regular C-C bond with added 2 H near the interface of SiO2 on the polar faces of 4H-SiC (model 4), in the 4H-SiC, 1.1 Å away from interface 1 with SiO2, Si face (0001)
functional: hybrid DFT (HSE06)
remark: one site in one model; the passivant doesn't stay bonded at the defect; the defect moves or rebonds away from this site; this method missed its lab check
isotropic C-13 hyperfine parameter of the atom with the largest spin population, charge +3: 167.9 MHz